Computed values

| Compound | Space group | System | Theory | Result |
|---|---|---|---|---|
| Mg2TeO5 | Cmcm | temperature: 300 | Boltzmann equation in r2SCAN | orientationally averaged κ_lat at room temperature from r2SCAN 7.04 W m⁻¹ K⁻¹; smallest principal value of the lattice thermal conductivity tensor at room temperature from the Boltzmann transport equation with r²SCAN 5.78 W m⁻¹ K⁻¹; r2SCAN Boltzmann-transport lattice thermal conductivity anisotropy (highest/lowest direction) at room temperature 1.34; average frequency-normalised phonon linewidth at room temperature (Boltzmann transport, r2SCAN) 3.32 %; off-diagonal share of the lattice thermal conductivity at room temperature from r2SCAN Boltzmann transport 7.65 % |
| Cu2Al2Te3Se | C2 | - | phonons at Γ and the response to a field (r2SCAN) | static relative permittivity supplied to AMSET 10.0; effective polar-mode energy E_po 36 meV |
| Li2Ti4O9 | P-3c1 | - | r2SCAN+rVV10 | r2SCAN Boltzmann-transport lattice thermal conductivity κ_l along the best-conducting direction at room temperature 4.80 W m⁻¹ K⁻¹ |
| Sc6As5S | C2/m | - | r²SCAN | average volume per atom 20.1 Å^3/atom |
| Y2CTe | P63/mmc | (10-10) surface | r2SCAN+rVV10 | workfunction 3.97 eV |
| Ca2GdRuO6 | P21/c | - | r²SCAN | shear modulus G 70 GPa; modulus of elasticity 181 GPa |
| MgIn2SnAs4 | I-42m | - | HSE06 | n-type Fermi surface complexity factor N_v*K* from HSE06 0.9; smallest principal electron effective mass (HSE06) 0.07 m_e; effective mass m* of electrons along the axis of largest mass from the HSE06 hybrid functional 0.07 m_e; minimum same-k energy spacing from the lowest conduction band to the next near the conduction band minimum in HSE06 1.15 eV; assured n-type complexity factor calculated with the HSE06 hybrid functional 0.9; assured HSE06 electron DOS effective mass 0.06 m_e |
| LuYO2(O2) | Cm | temperature: 300 | Boltzmann equation in PET-MAD, on a structure that the potential relaxed and DFT didn't | MLIP-BTE ⟨κ_lat⟩ at room temperature 12.68 W m⁻¹ K⁻¹; maximum directional lattice thermal conductivity κ_lat at room temperature (BTE with MLIP force constants) 14.40 W m⁻¹ K⁻¹; lowest principal lattice thermal conductivity (LTC) at room temperature from a phonon BTE calculation with a machine learning potential (MLP) 9.92 W m⁻¹ K⁻¹; anisotropy factor κ_lat(max)/κ_lat(min) at room temperature from the BTE with MLIP force constants 1.45; average isotopically pure lattice thermal conductivity at room temperature (BTE, machine-learning potential) 12.69 W m⁻¹ K⁻¹; average phonon linewidth as a percentage of frequency at room temperature from a BTE calculation with a machine learning potential (MLP) 1.41 % |